First-principles data

Ag1 As1 Br6 K2 [R-3] was studied in r²SCAN+rVV10, where its magnitude of the Br quadrupole coupling constant equals 256 MHz and its highest zero-field quadrupole resonance frequency of the Br nuclei equals 128 MHz.
Within r²SCAN, Bi1 Ca1 F6 K1 [P-6] is found to have a magnitude of the Ca quadrupole coupling constant of 3.18 MHz, a highest zero-field quadrupole resonance frequency of the Ca nuclei of 0.682 MHz, an electric field gradient (EFG) V_zz at bismuth nuclei of 2.76 ×10²¹ V/m², a bismuth electric field gradient (EFG) asymmetry parameter of 0.00, a magnitude of the Bi quadrupole coupling constant of 28.1 MHz and a highest zero-field quadrupole resonance frequency of the Bi nuclei of 4.69 MHz.
Co1 Li1 O9 P3 [P2₁2₁2₁] was studied in r²SCAN+U, where its magnitude of the Co quadrupole coupling constant equals 96.8 MHz and its highest zero-field quadrupole resonance frequency of the Co nuclei equals 20.7 MHz.
S3 Sc1 Zr1 [P2₁/m] was studied in r²SCAN, where its magnitude of the Zr quadrupole coupling constant equals 11.4 MHz and its highest zero-field quadrupole resonance frequency of the Zr nuclei equals 3.12 MHz.
Dion–Jacobson layered perovskite CsLaTa₂O₇ was studied in r²SCAN, where its magnitude of the La quadrupole coupling constant equals 16.6 MHz, its highest zero-field quadrupole resonance frequency of the La nuclei equals 3.56 MHz, its electric field gradient (EFG) V_zz at tantalum nuclei equals -13.2 ×10²¹ V/m², its tantalum electric field gradient (EFG) asymmetry parameter equals 0.00, its magnitude of the Ta quadrupole coupling constant equals 1013 MHz and its highest zero-field quadrupole resonance frequency of the Ta nuclei equals 217 MHz.
Within r²SCAN+U, Ba2 Ca1 Co1 F14 Fe2 [C2/c] is found to have a magnitude of the Ca quadrupole coupling constant of 3.04 MHz, a highest zero-field quadrupole resonance frequency of the Ca nuclei of 0.588 MHz, an electric field gradient (EFG) V_zz at cobalt nuclei of 8.79 ×10²¹ V/m², a cobalt electric field gradient (EFG) asymmetry parameter of 0.37, a magnitude of the Co quadrupole coupling constant of 89.3 MHz and a highest zero-field quadrupole resonance frequency of the Co nuclei of 18.9 MHz.
Within r²SCAN, Ba1 N3 V1 [Cmcm] is found to have a magnitude of the V quadrupole coupling constant of 3.37 MHz and a highest zero-field quadrupole resonance frequency of the V nuclei of 0.668 MHz.
Within r²SCAN+rVV10, SrCaMgSbAs [Cmc21] is found to have a magnitude of the As quadrupole coupling constant of 40.9 MHz and a highest zero-field quadrupole resonance frequency of the As nuclei of 20.5 MHz.
Within r²SCAN, BaSr2In4 [Immm] is found to have a magnitude of the Sr quadrupole coupling constant of 14.9 MHz and a highest zero-field quadrupole resonance frequency of the Sr nuclei of 2.42 MHz.
La6RuRh [R-3] was studied in r²SCAN, where its magnitude of the Ru quadrupole coupling constant equals 0.954 MHz, its highest zero-field quadrupole resonance frequency of the Ru nuclei equals 0.286 MHz, its electric field gradient (EFG) V_zz at rhodium nuclei equals 0.55 ×10²¹ V/m² and its rhodium electric field gradient (EFG) asymmetry parameter equals 0.00.
Al1 C1 Cr1 V1 [P-3m1] was studied in r²SCAN, where its magnitude of the Cr quadrupole coupling constant equals 2.20 MHz, its highest zero-field quadrupole resonance frequency of the Cr nuclei equals 1.14 MHz, its electric field gradient (EFG) V_zz at aluminum nuclei equals -3.35 ×10²¹ V/m², its aluminum electric field gradient (EFG) asymmetry parameter equals 0.02, its magnitude of the Al quadrupole coupling constant equals 11.9 MHz and its highest zero-field quadrupole resonance frequency of the Al nuclei equals 3.57 MHz.
Within r²SCAN, Au1 La1 Pd1 Sn2 [P2₁/m] is found to have a magnitude of the Pd quadrupole coupling constant of 10.5 MHz and a highest zero-field quadrupole resonance frequency of the Pd nuclei of 3.10 MHz.
Ca2 La2 Pd1 Pt2 [C2/m] was studied in r²SCAN, where its magnitude of the La quadrupole coupling constant equals 23.9 MHz, its highest zero-field quadrupole resonance frequency of the La nuclei equals 5.05 MHz, its electric field gradient (EFG) V_zz at palladium nuclei equals -11.4 ×10²¹ V/m², its palladium electric field gradient (EFG) asymmetry parameter equals 0.44, its magnitude of the Pd quadrupole coupling constant equals 181 MHz and its highest zero-field quadrupole resonance frequency of the Pd nuclei equals 52.6 MHz.
Within r²SCAN, Cu2 In1 Ni1 S4 [I-42m] is found to have a magnitude of the Ni quadrupole coupling constant of 5.88 MHz, a highest zero-field quadrupole resonance frequency of the Ni nuclei of 2.94 MHz, an electric field gradient (EFG) V_zz at indium nuclei of 2.81 ×10²¹ V/m², an indium electric field gradient (EFG) asymmetry parameter of 0.00, a magnitude of the In quadrupole coupling constant of 52.5 MHz and a highest zero-field quadrupole resonance frequency of the In nuclei of 8.74 MHz.
Within r²SCAN, Ba1 Cu1 Pt1 [P-6m2] is found to have a magnitude of the Cu quadrupole coupling constant of 33.8 MHz and a highest zero-field quadrupole resonance frequency of the Cu nuclei of 16.9 MHz.
Within r²SCAN, In2 Ni2 Zn1 [P-3m1] is found to have a magnitude of the Zn quadrupole coupling constant of 21.8 MHz, a highest zero-field quadrupole resonance frequency of the Zn nuclei of 6.55 MHz, an electric field gradient (EFG) V_zz at indium nuclei of -10.8 ×10²¹ V/m², an indium electric field gradient (EFG) asymmetry parameter of 0.00, a magnitude of the In quadrupole coupling constant of 202 MHz and a highest zero-field quadrupole resonance frequency of the In nuclei of 33.7 MHz.